Task: estimate the r2SCAN+rVV10 result for a top Al atom (originally bonded to 3 F and 3 O) carrying 1 DME (DME = 1,2-dimethoxyethane) on fluorinated α-Al2O3(0001), with 10.2 F per nm² (in a rebuilt form of the surface, 1.37 nm² cell) (remark: a state may be metastable; the surface has many rebuilt forms, and lower ones may exist).
Answer: net Bader charge on the Al atom 2.61 e, net Bader charge of all ligands 0.05 e, Al atom outward displacement 0.04 angstrom, bond length from the Al atom to its nearest bonded surface atom 1.77 angstrom and residual coordination number of the Al atom to the surface 5

Q: What does r2SCAN+rVV10 give for a top Al atom (originally bonded to 6 F) carrying 1 PEt3 on α-AlF3(01-12) at its sixfold site (1.92 nm² cell) (remark: a state may be metastable)?
A: The net Bader charge on the Al atom is 2.60 e, the net Bader charge of all ligands is 0.18 e, the Al atom outward displacement is -0.05 angstrom, the bond length from the Al atom to its nearest bonded surface atom is 1.77 angstrom and the residual coordination number of the Al atom to the surface is 5.